DFT results

r²SCAN run on InS, sheet finished: theoretical band gap = 2.21 eV
GGA-PBE run on CaGeSi [R3m] finished: volume = 23.4 Å³/atom